formula; symmetry; functional; ⟨d⟩ from the Hg site to its 4 NNs [Å]
Ca3Hg2P4; C2/m; r2SCAN meta-GGA; 2.664
monoclinic CdHg4Se4Te; Cm, no. 8; DFT (PBEsol); 2.695
monoclinic Cu2HgSiS4; Pc, no. 7; HSE06 hybrid DFT; 2.547
monoclinic PbHg2ZnSe4; Pm, no. 6; HSE06 hybrid DFT; 2.683
monoclinic HgSbO2F; P21/m, no. 11; rVV10; 2.313
monoclinic Hg2Sn2As3Sb; C2, no. 5; DFT (PBEsol); 2.675
HgZn3Se2Te2; Cm; HSE06 hybrid DFT; 2.712
monoclinic HgCd2STe2; C2, no. 5; DFT (PBEsol); 2.918
Hg3SSeTe; Cm; r2SCAN meta-GGA; 2.700